Computed values

- VN/GaN/VN stack in short circuit ((0001)-oriented wurtzite film, N-terminated (111) electrodes), monodomain ferroelectric 8 cation layers thick, rocksalt-structured VN strained to be commensurate with it, sharp interfaces: spin-polarized r2SCAN+rVV10 on geometries relaxed without spin (remark: the same calculation in HSE06 missed its lab check; an electrode reconstructed; sensitive to spin; in GaN, electron barriers came out too high and hole barriers too low) electron Schottky barrier height with polarization pointing away from the interface 0.92 eV, electron injection barrier at the electrode to which the polarization points 1.15 eV, hole SBH at the interface on the tail side of the polarization vector 1.41 eV, Schottky barrier for holes ΦBp (P toward the contact) 1.18 eV